Calculated properties

Task: estimate the harmonic transition-state theory on rev-vdW-DF2 result for the reaction [CH3][N]1[SiH]2[N]([CH3])[C]12[CH3]* → cyclo[C(CH3)N(CH3)SiHN(CH3)]* on Ni/Si-terminated NiSi(010) (axes b < a < c) (remark: this method missed its lab check on barriers; a pose with a barely broken bond is lower; it probably has a faster way to split; an earlier saddle may be higher; further bonds break past the saddle).
Answer: log10(kf/s⁻¹) at 200 °C 13.0, log10(kf/s⁻¹) at 300 °C 13.0 and log10(kf/s⁻¹) at 400 °C 12.9

Q: What does rev-vdW-DF2 give for a 5-layer stack of H-MoTe2 in AbA BcB CaC BcB AbA stacking (sites lettered from the bottom, anions in capitals) (remark: not checked against measurements; sensitive to the choice of valence shells)?
A: The interlayer spacing between layers 1 and 2 from the bottom (nearest atomic planes) is 3.439 Å, the interlayer spacing between layers 2 and 3 from the bottom (nearest atomic planes) is 3.443 Å, the interlayer spacing between layers 3 and 4 from the bottom (nearest atomic planes) is 3.443 Å and the interlayer spacing between layers 4 and 5 from the bottom (nearest atomic planes) is 3.439 Å.

Task: estimate the r2SCAN with semicore states result for an O atom (bonded to 3 Ga at 1.85 to 1.93 Å) in amorphous oxide of In and Ga in the atomic ratio 1:5 (defect-free, quenched sample 6) (remark: such values missed their lab check; a learned potential made the glass).
Answer: C_Q(¹⁷O) 5.50 MHz

Task: estimate the RPBE result for an isolated Co adatom on Al(111) whose top layer contains In at a fraction of 1/4 (remark: the same calculation in r2SCAN+rVV10 missed its lab check on metal adatoms; the adatom is metastable, as it's lower once it enters or rearranges the surface; functionals disagree on its spin; the added element's arrangement is assumed).
Answer: atomic adsorption energy with respect to the isolated atom (negative means binding) -3.593 eV

Task: estimate the RPBE + harmonic transition-state theory on rescaled rev-vdW-DF2 geometries and vibrations result for outward diffusion of H at the Ru(10-10) surface (the most weakly bound atom of an adsorbed layer of 14.4 H atoms/nm² (10 per cell), with the others left on the surface, from its most stable site up to 2.15 Å deep to that on the surface, no tunneling) (remark: not checked against measurements; the saddle leads to a state with another adatom moved).
Answer: log₁₀[k(200 °C)/s⁻¹] 8.4, log₁₀[k(300 °C)/s⁻¹] 9.3 and log₁₀[k(400 °C)/s⁻¹] 9.8

Task: estimate the RPBE on r2SCAN geometries result for Bi diffusing by the vacancy mechanism in WSi2 (I4/mmm) (on Si's site, paired with a vacancy of Si) (remark: the same calculation in r2SCAN missed its lab check; may not be converged with the cell's size).
Answer: activation energy of diffusion at a fixed vacancy concentration -0.14 eV

Task: estimate the DD-PBE0 + transition-state theory with r2SCAN prefactors result for H_i in a-In-Ga-Zn-O (In:Ga:Zn = 10:1:1) (177-atom sample no. 5) (remark: a learned potential made the glass; the activation energy is too high, to judge by measurements).
Answer: common logarithm of the defect's diffusion coefficient in cm² s⁻¹, charge state +1, 100 °C -18.5, common logarithm of the defect's diffusion coefficient in cm² s⁻¹, charge state +1, 200 °C -14.8 and common logarithm of the defect's diffusion coefficient in cm² s⁻¹, charge state +1, 300 °C -12.4

Task: estimate the r2SCAN meta-GGA result for Nb at an interstitial site in Ta2C (P-3m1).
Answer: q_Bader(Nb) -0.64 e, local magnetic moment on Nb 0 μ_B, relaxation volume 24.3 Å3, minimum Nb-C distance 2.41 Å and minimum Nb-Ta distance 2.44 Å

Q: What does r2SCAN+rVV10 give for rock-salt GaN co-doped with 12.5 at.% Be and 12.5 at.% Sn (cation basis) (stress-free, one quasi-random Ga36Be6Sn6N48 cell) (remark: not checked against measurements)?
A: The unit-cell edge length a is 4.270 Å.

Q: What does transition-state theory on PBEsol with r2SCAN+rVV10's prefactor give for an individual Au adatom on a bare (-111)-oriented monoclinic HfO2 substrate (remark: the same calculation in r2SCAN+rVV10 missed its lab check on barriers)?
A: The jump rate per path along the easiest diffusion direction at 25 °C is 3.5e+06 s⁻¹, the jump rate per path along the easiest diffusion direction at 100 °C is 5e+07 s⁻¹, the jump rate per path along the easiest diffusion direction at 250 °C is 1e+09 s⁻¹ and the jump rate per path along the easiest diffusion direction at 400 °C is 5.6e+09 s⁻¹.

Q: What does r2SCAN on HSE06 geometries give for Mn on Ga's site next to interstitial F in wurtzite GaN (P63mc) (charge -1, spin 2, about Cs symmetry, nucleus: Ga with 4 N at 1.94 to 1.96 Å, 3.2 Å from the atom with the most spin) (remark: the isotropic part lacks core polarization; in a test radical the isotropic part was over 25% off the all-electron value)?
A: The A_iso(⁶⁹Ga) is 20.6 MHz and the b(⁶⁹Ga) (axial hf term, A∥ = a + 2b) is 1.23 MHz.

Task: estimate the B2GP-PLYP-D3(BJ)//ωB97X-D3(BJ) result for the gas-phase ion-pair formation e⁻ + Pt(NH2)(acac) → Pt(acac)⁺ + NH2⁻ + e⁻ (acac: acetylacetonato) (remark: not checked against measurements).
Answer: thermodynamic threshold energy at 0 K 10.01 eV

Task: estimate the r2SCAN meta-GGA result for interstitial Pt diffusion in alpha-Al2O3 (path: the lowest for long-range travel, charge 0) (remark: depends on the cell's size; a rival form or path lies close; not checked against measurements).
Answer: migration volume ΔVm = ∂Em/∂P -0.7 Å3, strain derivative of the migration barrier for biaxial strain in the (001) plane (tensile positive) -41 meV/%, smallest signed change in migration barrier per unit tensile strain over all orientations, uniaxial stress along [100] -60 meV/% and largest (most positive) strain coefficient of the migration energy among orientations, under uniaxial tension along [100] 22 meV/%

Task: estimate the r2SCAN+rVV10//rev-vdW-DF2 result for the reaction chd* → cyclo[CH2CHCHCHCHCH]* + H* on Mo(110) precovered with 2.3 (EtCp) per nm² (1.75 nm² cell, chd: 1,3-cyclohexadiene) (remark: the same calculation in rev-vdW-DF2 missed its lab check on clean surfaces' barriers).
Answer: transition-state energy relative to the adsorbed reactant 0.24 eV

Q: What does HSE06 on r2SCAN geometries give for an O atom (bonded to 3 Ga; 2.44 Å from the defect) at interstitial H (charge -1; as a hydroxyl; nearest metals Ga at 2.4 Å, Ga at 2.5 Å, Ga at 2.6 Å, Ga at 2.6 Å and Ga at 2.9 Å) in Ga2O3 with an amorphous structure (remark: such values missed their lab check; a learned potential made the glass; metals trap two of the electrons; includes a lasting rearrangement of the glass)?
A: The C_Q(¹⁷O) is 5.97 MHz.

Task: estimate the DD-RSH-CAM result for Pd on Ga's site in GaAl3P4 (P-43m) (an ordered alloy).
Answer: minimum Pd–P interatomic distance in charge state +1 2.33 Å, off-center displacement of Pd (charge state +1) 0.20 Å, minimum Pd–P interatomic distance in charge state 0 2.38 Å, off-center displacement of Pd (charge state 0) 0.01 Å, minimum Pd–P interatomic distance in charge state -1 2.38 Å and off-center displacement of Pd (charge state -1) 0.15 Å

Q: What does DD-RSH-CAM give for Pd at an interstitial site in rhombohedral YOF (R-3m) (remark: a lower state may be missing; less sure for a partly filled d or f shell; a charge may not be stable; the host's gap may be too wide; this method missed its lab check)?
A: The (+3/+2) thermodynamic transition level above the valence band edge is 2.24 eV and the (+3/+2) thermodynamic transition level below the conduction band edge is 6.28 eV.

Task: estimate the r2SCAN+rVV10 result for HfSSe stacked AbC AcB on a SnS2 layer, its Se side down and S side up (Se-Hf-S) (sites lettered from the bottom, anions in capitals, strained to a common lattice) (remark: not checked against measurements).
Answer: VBM at Γ relative to the vacuum level above -6.071 eV, VBM weight on layer 1 from the bottom 0.00 %, VBM weight on layer 2 from the bottom 100 %, energy of the conduction band bottom at M with the top-side vacuum level set to zero -5.150 eV, layer-resolved CBM weight (layer 1, numbered bottom to top) 64 % and layer-resolved CBM weight (layer 2, numbered bottom to top) 36 %

Q: What does r2SCAN meta-GGA give for H at an interstitial site complexed with H at an interstitial site in zinc-blende GaSb (charge 0, C1 but nearly Cs symmetry, local vibrational mode: the 4th highest of 4, mainly a rattling of the whole H2 molecule)?
A: The fractional contribution to the mode's kinetic energy from the defect's other hydrogen atom is 0.50, the KE(H)/KE(mode) for one of the defect's two H atoms is 0.49 and the tilt of the oscillation direction away from ⟨100⟩ for the other H atom of the defect complex is 25 deg.

Task: estimate the r2SCAN meta-GGA result for Sb diffusing by the vacancy mechanism in TaC (Fm-3m) (on Ta's site, paired with a vacancy of Ta).
Answer: Bader charge on Sb at the saddle point 1.63 e, Sb magnetic moment at the saddle point 0 μ_B, relaxation volume at the saddle point 11.2 Å3, minimum Sb-C distance at the transition state 2.08 Å and minimum Sb-Ta distance at the transition state 2.58 Å

Q: What does optB86b-vdW on r2SCAN geometries give for dissolved Zr in Re (P6_3/mmc) (remark: the same calculation in r2SCAN missed its lab check on differences between solutes)?
A: The activation energy for vacancy-mediated diffusion at equilibrium, referenced to the most stable site is 4.45 eV.

Q: What does r2SCAN meta-GGA give for a Pd dopant on an Al site in Ga3AlP4 (P-43m) (an ordered alloy)?
A: The Bader charge of the Pd atom in charge state +2 is 0.02 e, the Bader charge of the Pd atom in charge state -2 is -0.13 e and the Bader charge of the Pd atom in charge state -3 is -0.26 e.

Task: estimate the PBE0-D3(BJ) on r2SCAN+rVV10 geometries result for one He atom in amorphous-phase GeSe (at one cell's bottleneck, in a ring of 11 Ge and 5 Se atoms, centred 2.15 Å from the nearest atom of the undisturbed glass, closest contact He to Se 2.54 Å) (remark: not checked against measurements; a learned potential made the glass).
Answer: activation energy for permeation, from the gas phase to the top of the easiest path through the glass 0.62 eV and migration barrier from the lowest-energy site to the highest saddle point on the most favorable path through the glass 0.57 eV

Q: What does GGA-PBEsol give for Al/H co-substituted polar orthorhombic HfO2, Al at 6.25% of the cation sublattice and H at 3.12% of the anion sublattice (stress-free, one quasi-random Hf30Al2O62H2 cell) (remark: not checked against measurements)?
A: The mean optical dielectric constant is 5.09.

Q: What does r2SCAN-D4//ωB97X-D3(BJ) give for the gas-phase reaction MoCp2 + cyclo[NHSiH2NHSiH2] → MoH(cyclo[NSiH2NHSiH2])Cp2 (second reactant: a molecular model of a silazane ring of two Si; surface modeled: silicon nitride) (remark: not checked against measurements; a structure keeps a stray imaginary mode)?
A: The enthalpy of reaction at 298 K is -100.7 kJ mol⁻¹.

Task: estimate the DD-r2SCAN + one-dimensional multiphonon theory with HSE06 coupling result for an Au dopant on an In site in c-In2O3 (on the In site with 6 O neighbours at a mean 2.19 Å, net spin 1 μB at charge +1 and 0 μB at charge 0, in a metastable form at charge +1) (remark: one charge is never the lowest (negative U); other routes probably dominate; such values missed their lab check badly, and real capture can be far faster).
Answer: electron capture cross-section σn at 300 K via direct multiphonon emission, defect charge q = +1 before capture 1.8e-16 cm²

Task: estimate the HSE06 hybrid DFT result for Sc on Ge's site in rutile GeO2 (P42/mnm) (net spin 1 μB at charge 0 and 0 μB at charge -1) (remark: from an extrapolated curve; such values missed their lab check).
Answer: lattice relaxation energy in charge state 0, starting from the relaxed structure of charge state -1 0.89 eV and Huang–Rhys factor on the q = 0 potential energy surface, starting from the q = -1 structure 19

Q: What does DD-RSH-CAM give for a Sn dopant on a Ga site in Ga7AlAs8 (F-43m) (an ordered alloy, on the 4a site with 4 As neighbours at a mean 2.46 Å)?
A: The minimum Sn–As interatomic distance in charge state +1 is 2.57 Å and the off-center displacement of Sn (charge state +1) is 0.02 Å.

Task: estimate the DD-PBE0 on HSE06 geometries result for an Os dopant on a Ti site in rutile (TiO2) (charge +1, spin 3/2, about D2h symmetry, nucleus: O with 3 Ti at 1.89 to 2.01 Å, 4.61 Å from the atom with the most spin, mean of 4 alike).
Answer: isotropic ¹⁷O hyperfine constant A_iso -0.28 MHz, A_dip(¹⁷O) (A∥ = A_iso + 2A_dip) -0.20 MHz and spin density integrated over the atom's Voronoi cell 0.002 electrons

Q: What does PBEsol on HSE06 geometries give for a N dopant on an O site complexed with a N dopant on an O site in rutile SnO2 (charge 0, spin 1, about C2h symmetry)?
A: The net spin magnetization summed over all N sites is 1.70 electrons, the net spin magnetization summed over all O sites is 0.33 electrons and the net spin magnetization summed over all Sn sites is -0.03 electrons.

Task: estimate the harmonic transition-state theory on optB88-vdW//rev-vdW-DF2 result for the reaction SiCl4* → SiCl3* + Cl* on Si-terminated NiSi2(111) precovered with 5.2 CH2CHCH2 per nm² (1.15 nm² cell) (remark: the same calculation in rev-vdW-DF2 missed its lab check on clean surfaces' barriers; the surface itself rearranges; the layer has a lower arrangement that the search missed; the search may have missed a lower arrangement of the layer; the barrier may be too low, as DFT didn't follow the whole path; may be too fast, as any rise to the separated fragments isn't counted).
Answer: log10(kf/s⁻¹) at 200 °C -9.4, log10(kf/s⁻¹) at 300 °C -5.5 and log10(kf/s⁻¹) at 400 °C -2.7

Task: estimate the rev-vdW-DF2 result for the band of the rock of CH3 bonded to Si (mixed with the torsion of OH bonded to Si; the 2nd highest in wavenumber of 3 such; one mode per cell) at the reacting site after the step O-H* + SiMe3(OMe) → O-SiMe2(OMe)* + CH4 on amorphous SiO2 surface with 4.1 OH groups per nm² (1.5 nm² cell) (remark: such values missed their lab check in r2SCAN+rVV10; one small patch, and a learned potential made the glass; the product may have lower forms).
Answer: harmonic vibrational frequency 736 cm^-1